DFT results

formula  space group  system  theory  remark  result
trigonal SnGeC  P3m1  -  r²SCAN  -  lowest ω$_{opt}$(Γ) (< 0 if imaginary) -403.4 cm^-1
La2W4SiGe3C2  I4mm  -  r²SCAN  -  lowest ω$_{opt}$(Γ) (< 0 if imaginary) 61.03 cm^-1
CaIn3Zn  I4mm  -  PBEsol  -  lowest ω$_{opt}$(Γ) (< 0 if imaginary) 48.20 cm^-1; basal-plane ρ$_e$-ph at 300 K 9.774 μΩ cm; phonon contribution to the c-axis resistivity at 300 K 40.73 μΩ cm; electron-phonon coupling constant λ 0.275; electron mean free path at 300 K 17.59 nm
rhombohedral Y$_2$Ga$_2$AlAs$_5$  R3m  -  PET-MAD-S 1.6 (machine-learned potential)  -  lowest ω$_{opt}$(Γ) (< 0 if imaginary) -31.14 cm^-1
monoclinic AgCdInSe$_3$  Cm  -  PET-OMat-S (machine-learned potential)  -  lowest ω$_{opt}$(Γ) (< 0 if imaginary) 29.43 cm^-1; direction-averaged lattice contribution to the thermal conductivity at 300 K 1.669 W/(m·K); average lattice thermal conductivity of the isotopically pure crystal at 300 K 1.675 W/(m·K)
fluorite-type PtSn2  Fm-3m  +2% biaxial strain in the (111) plane, other dimensions held  optB88-vdW  -  lowest ω$_{opt}$(Γ) (< 0 if imaginary) 98.65 cm^-1
Fe5SiAs  P4/mmm  -3% biaxial strain in the (001) plane  PBEsol  -  lowest ω$_{opt}$(Γ) (< 0 if imaginary) 123.3 cm^-1
hexagonal MnO  P6$_3$mc  on the lattice of CdO  PBEsol  -  lowest ω$_{opt}$(Γ) (< 0 if imaginary) 100.2 cm^-1
trigonal GaSiIO$_6$  P312  -  SevenNet-l3i5 (machine-learned potential)  -  lowest ω$_{opt}$(Γ) (< 0 if imaginary) -43.66 cm^-1
Hg2Zn3S2Te3  R3m  -1% biaxial strain in the (10-10) plane  PBEsol  -  lowest ω$_{opt}$(Γ) (< 0 if imaginary) 17.87 cm^-1
tetragonal Mg$_3$Ti$_2$Ru  P4/mmm  -  PBEsol  -  lowest ω$_{opt}$(Γ) (< 0 if imaginary) 81.43 cm^-1
rhombohedral Li$_2$TlSbBr$_6$  R-3  -  GAM  -  lowest ω$_{opt}$(Γ) (< 0 if imaginary) 27.86 cm^-1
trigonal SrSc$_2$ZrO$_6$  P-3m1  -  LDA  -  lowest ω$_{opt}$(Γ) (< 0 if imaginary) 64.45 cm^-1
tetragonal KHI$_2$  I4/mcm  -  PBEsol  -  lowest ω$_{opt}$(Γ) (< 0 if imaginary) 26.22 cm^-1; relative permittivity ε$_r$ (electronic contribution, averaged over directions) 3.662; direction-averaged n(0) 1.914; birefringence Δn (n$_e$ − n$_o$) -0.307
tetragonal Cs$_4$KCuO$_2$Te  P4/mmm  -  PBEsol  -  lowest ω$_{opt}$(Γ) (< 0 if imaginary) 21.10 cm^-1
orthorhombic Ba$_4$AlGa$_3$O$_{10}$  Fmm2  -  r²SCAN  -  lowest ω$_{opt}$(Γ) (< 0 if imaginary) -235.2 cm^-1; relative permittivity ε$_r$ (electronic contribution, averaged over directions) 4.055; direction-averaged n(0) 2.014
tetragonal Sr$_2$In$_2$O$_5$  I-42m  -  r²SCAN  -  lowest ω$_{opt}$(Γ) (< 0 if imaginary) 129.2 cm^-1; relative permittivity ε$_r$ (electronic contribution, averaged over directions) 3.898; direction-averaged n(0) 1.974; birefringence Δn (n$_e$ − n$_o$) 0.034
tetragonal YScCu  I4mm  -  SevenNet-l3i5 (machine-learned potential)  -  lowest ω$_{opt}$(Γ) (< 0 if imaginary) 79.64 cm^-1
tetragonal BaPd$_2$Ag$_4$  I4/mmm  -  PBEsol  -  lowest ω$_{opt}$(Γ) (< 0 if imaginary) 65.82 cm^-1; basal-plane ρ$_e$-ph at 300 K 14.62 μΩ cm; phonon contribution to the c-axis resistivity at 300 K 25.48 μΩ cm; electron-phonon coupling constant λ 0.199; electron mean free path at 300 K 16.11 nm
A15 V$_3$Au  -  -  r²SCAN  -  lowest ω$_{opt}$(Γ) (< 0 if imaginary) 86.20 cm^-1
cubic Cu$_2$S  Pn-3m  -  r²SCAN  -  lowest ω$_{opt}$(Γ) (< 0 if imaginary) -26.91 cm^-1
monoclinic SiBr$_2$Cl  C2/m  at 1.5 GPa  rVV10  -  lowest ω$_{opt}$(Γ) (< 0 if imaginary) 31.35 cm^-1
orthorhombic AlBN$_2$  Pmc2$_1$  -  PBEsol  -  lowest ω$_{opt}$(Γ) (< 0 if imaginary) 251.3 cm^-1; direction-averaged lattice contribution to the thermal conductivity at 300 K 74.50 W/(m·K); average lattice thermal conductivity of the isotopically pure crystal at 300 K 75.71 W/(m·K)
Sr2Co3Ge  R-3m  -  PBEsol  -  lowest ω$_{opt}$(Γ) (< 0 if imaginary) -74.02 cm^-1
B2 MnPd  -  +1.8% shear strain between [110] and [001]  MACE-MPA-0 (machine-learned potential)  not the ground state  lowest ω$_{opt}$(Γ) (< 0 if imaginary) 175.7 cm^-1
monoclinic Ta$_2$Nb$_2$Pt  Cm  +1.2% uniaxial strain along [010]  PBEsol  -  lowest ω$_{opt}$(Γ) (< 0 if imaginary) 103.0 cm^-1
monoclinic ZnTa$_2$O$_6$  C2/m  -  MACE-MPA-0 (machine-learned potential)  -  lowest ω$_{opt}$(Γ) (< 0 if imaginary) -117.3 cm^-1
MoPt2-type VNi$_2$  -  -0.8% biaxial strain in the (001) plane  PET-OMAD-S (machine-learned potential)  -  lowest ω$_{opt}$(Γ) (< 0 if imaginary) 193.7 cm^-1
tetragonal TiMo$_7$  P4/mmm  -  PBEsol  -  lowest ω$_{opt}$(Γ) (< 0 if imaginary) 155.9 cm^-1
fluorite-type NiSi$_2$  -  -1.5% biaxial strain in the (110) plane  CHGNet 0.3.0 (machine-learned potential)  -  lowest ω$_{opt}$(Γ) (< 0 if imaginary) -32.79 cm^-1
monoclinic Ti$_2$Au$_3$  C2/m  -  MACE-MPA-0 (machine-learned potential)  -  lowest ω$_{opt}$(Γ) (< 0 if imaginary) 73.70 cm^-1
triclinic Bi$_5$SbWO$_{12}$  P1  +4.5% biaxial strain in the (010) plane  PBEsol  -  lowest ω$_{opt}$(Γ) (< 0 if imaginary) 47.80 cm^-1; relative permittivity ε$_r$ (electronic contribution, averaged over directions) 6.467; direction-averaged n(0) 2.543